r2SCAN meta-GGA gives Ba$_{3}$BVO$_{7}$ (P6$_{3}$mc) a net spin moment of 0.00 μB/atom.